Calculated properties

[mBEEF] Zn7S4Se3 (space group R3m) (remark: doubtful: it includes the strain energy of another functional's geometry): formation energy = -0.81 eV atom⁻¹
[DFT-HSE06] AlCd2CuSe4 (space group I-4): mean atomic volume = 25.2 Å^3/atom
[DFT (LDA)] Al8Cu3Ag2 (space group Cmmm), V_Al× defect (10-fold site), supercell size: 26 atoms: DOS within ~0.4 eV of E_F = 0.276 states/eV per atom
[DFT-HSE06] AlGa2Ca5 (space group Fmmm), He_i× defect, supercell size: 32 atoms: DOS within ~0.4 eV of E_F = 0.523 states/eV per atom
[SevenNet-0 (machine-learned potential)] TiHfP (space group P31m), Sc_Hf defect, site fraction 1/9: substitution energy = 0.03 eV
[DFT-PBEsol] MgZr2Rh (space group P4mm), (110) surface, 4.6 Å film (remark: doubtful): DOS within ~0.2 eV of E_F = 0.953 states/eV per atom
[DFT-r2SCAN] YRuGa5 (space group P4/mmm), Ag substituting for Ru, 1 in 4: lattice parameter along the a axis = 4.321 angstrom, cell parameter along the c axis = 6.848 angstrom, doped-site bond distance d_avg, averaged over the 8 nearest neighbours = 2.615 angstrom, volume change per atom = 1.433 %
[DFT-r2SCAN] Al4Ir5Ta (space group P4/mmm): lattice parameter along the a axis = 2.937 angstrom, cell parameter along the c axis = 16.07 angstrom
[DFT-HSE06] tristrontium dibismuthide (space group R-3), Te_Bi defect, 16.7% Te doping (remark: doubtful: the moment doesn't fit the electron count, so bands are partly filled on this k-mesh): theoretical E_gap (HOMO-LUMO) = 0.000 eV, net spin magnetisation per cell = 0.750 μ_B, largest atomic spin magnetic moment = 0.034 μ_B
[r2SCAN+SOC] SrAuP (space group P213), (001) surface, 6.5 Å film: ionization potential = 3.60 eV
[DFT-r2SCAN] InZnPd2 (space group P4/mmm), Mg_In defect, site fraction 1/8: lattice parameter along the a axis = 3.037 angstrom, cell parameter along the c axis = 6.755 angstrom, doped-site bond distance d_avg, averaged over the 14 nearest neighbours = 2.952 angstrom, volume change per atom = -0.682 %
[DFT-r2SCAN] RhLaBN (space group P4/nmm), (001) surface plane, 7.5 Å thick: DOS within ~0.2 eV of E_F = 0.300 states/eV per atom